Pd-Al compound PdAl2 (Fm-3m, no. 225) by RPA@r²SCAN => energy of formation -0.62 eV/atom
barium manganese bismuth oxide (BaMn2Bi2O) (P4/mmm, no. 123) by AM05+U+SOC => net moment 0.00 μB/atom
Hf2PtS5Se (P3m1, no. 156), +1% uniaxial strain parallel to [1-100] by r²SCAN+D3(BJ) => lattice constant a 3.642 Å, lattice constant c 17.05 Å, density 6.752 g/cm³, mean distance to the nearest neighbour 2.503 Å, shortest distance from Se to its first shell of neighbours 2.651 Å, longest distance from Se to its first shell of neighbours 2.660 Å
C5N4 (R3c) by PBEsol+D3(BJ) => computed band gap 5.49 eV
Li2HfBr6 (P-31m) by r²SCAN+D3(BJ) => hole mass (harmonic mean over directions) 1.054 m_e
LaScGeO5 (C2/c, no. 15) by DFT-r2SCAN => mean electron mass 0.55 m_e
Al5BiAs2Se3 (Pmm2, no. 25) by DFT-r2SCAN => volume 25.7 Å³/atom
Mg-Ti compound MgTi5 (P-6m2, no. 187) by HSE03 => computed band gap 0.00 eV
sodium silver zirconium selenide (NaAg3ZrSe4) (P-43m, no. 215) by r²SCAN+rVV10 => energy of formation -0.78 eV/atom
Ga5N3P2 (R-3m, no. 166) by optPBE-vdW => volume 12.8 Å³/atom
lanthanum aluminum tungsten oxide (LaAlWO6) (P312, no. 149) by PET-OMAD-S+D3(BJ) (machine-learned potential) => lowest optical phonon at the zone centre (negative if imaginary) -151.5 cm⁻¹
Ba2STe (P4/mmm, no. 123) by DFT-HSE06 => computed smallest direct gap 2.552 eV
Li-V-Co-Al compound LiVCoAl (F-43m, no. 216), +2.4% (001) biaxial strain, out-of-plane dimension fixed by PET-OMat-S (machine-learned potential) (remark: without LO-TO splitting) => top optical phonon 485 cm-1
2H-WS2 (P63/mmc), +2% biaxial strain in the (0001) plane, other dimensions held by HSE06+D3(BJ) => computed smallest direct gap 1.966 eV; vs observed: unstrained WS2 (P63/mmc): smallest direct gap 1.98 eV (300 K, A exciton transition energy, exciton binding not added)
HgGeF6 (R-3, no. 148) by DFT-HSE06 => bulk modulus 17 GPa
LiBaSeH (P4/nmm, no. 129) by r²SCAN+D4 (remark: without LO-TO splitting) => top optical phonon 725 cm-1